Simulation summary

With LAK on r2SCAN geometries, we obtain for an In atom (bonded to 6 O at 2.11 to 2.47 Å) in a-InGaZnO4 cooled at a rate of 3 × 10¹² K/s (defect-free, melt-quenched sample 3) (remark: such values missed their lab check, which had only other elements; a learned potential made the glass) an indium-115 quadrupolar coupling C_Q of -121 MHz. Calculations on the isolated neutral Ti–Ni diatomic system (head-on approach along the lowest potential curve found, at the stated c.m. energy) with scalar-relativistic PBE0 (remark: not checked against measurements) yield an internuclear separation at closest approach for E = 1000 eV of 0.512 Å and an internuclear separation at closest approach for E = 3000 eV of 0.3491 Å. Calculations on the reaction O-H* + Hf(NMe2)4 → O-Hf(NMe2)3* + HNMe2 (Hf(NMe2)4 = tetrakis(dimethylamido)hafnium) at a full inhibitor layer of ethanol (bound by EtOH + OH* → C2H5O* + H2O; 4.5 per nm²), less one molecule per cell, on hydroxylated m-ZrO2(-111) surface (4.5 bridging OH/nm²) (1.33 nm² supercell, gas pressure 10 Pa) with transition-state theory on rev-vdW-DF2//r2SCAN+rVV10 (remark: not checked against measurements; with estimated vibrations) yield an Arrhenius parameter E_a for the rate constant from the adsorbed state at 250 °C of 0.16 eV, a common logarithm of the forward reaction rate coefficient (per second, from the adsorbed state) at 250 °C of 11.6, a log10 of the reverse rate constant in s⁻¹ at 250 °C of 7.3 and a log10 of the reactive uptake coefficient at 250 °C of -3.7. Calculations on outward migration of carbon at Mo(110) (C areal density 1.8 nm⁻², from the energetically preferred site 2.15–4.3 Å below the surface to that in the top 2.15 Å) with rev-vdW-DF2 yield an overall energy barrier without zero-point correction of 1.51 eV, a zero-point energy correction to the barrier of -0.04 eV and a pre-exponential factor k_0 of the rate coefficient at 300 °C of 8.7e+12 s⁻¹. Calculations on the dissociation of SnH3(CF3) into SnH2(CF3) and H in the gas phase with ωB97M-V//ωB97X-D3(BJ) (remark: not checked against measurements) yield an energy required to break the bond at T = 0 K of 3.22 eV. With rev-vdW-DF2, we obtain for a parallel bilayer of ZrS2 on H-MoTe2 in AbA CaB stacking (site letters run upward, cations lowercase and anions uppercase, layers constrained to equal in-plane lattice constants) (remark: not checked against measurements; rough, as the gap is nearly or fully closed; a negative gap means that bands overlap) a computed E_g of -0.04 eV. With PBE0-D3(BJ)//ωB97X-D3(BJ), we obtain for the dissociation of SiH2Br2 into SiH2Br and Br in the gas phase (remark: not checked against measurements) an energy required to break the bond at T = 0 K of 3.86 eV. Calculations on a Si atom (bonded to 4 O at 1.57 to 1.74 Å; 2.4 Å from the defect's centre; 2.1 Å into the amorphous SiO2 from the interface) at interstitial H (charge +1; 3.0 Å into the amorphous SiO2 from the interface) in a stack of SiO2/Si(110) with PBEsol ΔSCF on HSE06 geometries (remark: atoms' shifts narrowly missed their lab check; one small model of the interface; the frozen core made Si's shifts 12% too large in test molecules; includes this model's interface dipole) yield a ΔE_B(Si 2p) referenced to the mean E_B inside the Si without the defect of 4.43 eV, an initial-state Si 2p CLS vs. the mean line of the defect-free Si interior of 2.47 eV and a final-state relaxation part of the Si 2p chemical shift vs. the average line inside defect-free silicon of 1.96 eV. With ωB97M(2)//PBE0-D3(BJ), we obtain for the gas-phase reaction SiPh(OMe)3 + NH3 → Si(NH2)(OMe)3 + C6H6 (remark: not checked against measurements) an enthalpy of reaction at 298 K of -56.0 kJ/mol. Calculations on the isolated neutral Ir–Bi diatomic system (lowest electronic state found, relative to the separated-atom limit) with scalar-relativistic MP2 (remark: not checked against measurements; lacks spin-orbit coupling, which matters here; far from CCSD(T), as second order isn't enough) yield an energy relative to the separated atoms at R = 1.8 Å of 6.195 eV, an energy relative to the separated atoms at R = 2 Å of -1.227 eV, an energy relative to the separated atoms at R = 2.2 Å of -3.830 eV and an energy relative to the separated atoms at R = 2.4 Å of -4.368 eV. With transition-state theory on r2SCAN+rVV10, we obtain for one Ar atom in H12Si108 model of a-Si:H with 10% H (passing through the 16-membered silicon ring at one cell's bottleneck, centered 1.36 Å from the nearest atom of the glass before gas insertion, closest approach Ar to H 2.23 Å) (remark: not checked against measurements; a learned potential made the glass; uncertain by an order of magnitude or more; a real film may be far more permeable) a log10 P at 25 °C for that cell (dilute-gas permeability P in mol/(m·s·Pa)) of -48.2, a log10 P at 200 °C for that cell (dilute-gas permeability P in mol/(m·s·Pa)) of -35.7 and a log10 P at 400 °C for that cell (dilute-gas permeability P in mol/(m·s·Pa)) of -29.3. Calculations on an In atom (bonded to 6 O; 2.68 Å from the defect) at interstitial H (charge -1; as a hydroxyl; nearest metals Ga at 2.3 Å, In at 2.7 Å, In at 2.7 Å, Zn at 3.1 Å and In at 3.2 Å) in amorphous In-Ga-Zn oxide (In:Ga:Zn = 3:1:2) with DFT-r2SCAN (remark: not checked against measurements; a learned potential made the glass; metals trap two of the electrons, and in HSE06 such forms are almost never as stable as charge +1; includes a lasting rearrangement of the glass; without the cell's charged background, about 0.2 eV higher per unit of positive charge; with the core hole its sign may differ) yield an initial-state contribution to the In 1s binding energy shift from the average over In atoms in the defect-free film of -0.23 eV and an In 1s BE shift (initial state only, same atom, defective minus pristine) of 0.05 eV.